Computed values

DFT (r2SCAN) gives the V_O^{0} defect in InAsO4 (I4_1/amd, #141) (36-atom host supercell) a max. displacement of host atoms of 0.346 Å.
DFT-PBEsol predicts that the (10-10) surface plane of C14 Mg2Lu (P6_3/mmc, #194) (5.1 Å slab) has a density of states N(E) averaged over approximately E_F ± 0.2 eV of 1.182 states/eV per atom.
PET-MAD-S 1.6 (machine-learned potential) predicts that the (010) surface plane of ordered Cd0.2Hg0.6Zn0.2Se (Imm2, #44) (8.5 Å slab) has a specific surface energy of 0.3 J/m2.
r²SCAN+rVV10+SOC gives an atomically thin sheet of Sb2S3 (P2_1/c, #14) (4-layer-thick film) an E_vac − E_CBM of 3.9 eV.
hybrid DFT (HSE06) gives the (0001) surface plane of Mg4Pt3 (R-3m, #166) (7.1 Å slab) (remark: doubtful) a density of states N(E) averaged over approximately E_F ± 0.2 eV of 0.305 states/eV per atom.
DFT-PBEsol gives the Al_Mo^{0} defect (14-fold site) in TiNb2Mo4Al (R-3m, #166) (32-atom cell, μ_i = μ_i(pure element)) an E_f of -0.5 eV.
PBEsol+DMFT predicts that WMo2VS8 (P3m1, #156) has a maximum dynamically screened moment of a d shell in the paramagnetic state of 0.532 μB and an instantaneous d-shell moment (maximum over sites) of 1.832 μB.
DFT (r2SCAN) gives the (11-20) surface plane of ordered Hg0.4Zn0.6Se0.4Te0.6 (R3m, #160) (8.6 Å slab) a specific surface energy of 0.2 J/m2.
MS1 predicts that the (11-20) surface of Sc2AsS (R-3m) (9.3 Å film) has a vacuum work function of 3.2 eV.
HISS gives the (11-20) surface plane of ordered In0.4Al0.6P0.6Sb0.4 (R3m, #160) (4.2 Å slab) a calculated smallest direct gap of 2.593 eV.
r²SCAN+rVV10 gives the (010) surface plane of Cs2Cd2SPo2 (C2/m, #12) (11.8 Å slab) (remark: doubtful: it includes the strain energy of another functional's geometry) a specific surface energy of 0.4 J/m2.
DFT-PBEsol gives the (110) surface plane of GeSi2 (I4_1/amd, #141) (12.4 Å layer with hydrogen surface passivation) a calculated smallest direct gap of 0.982 eV.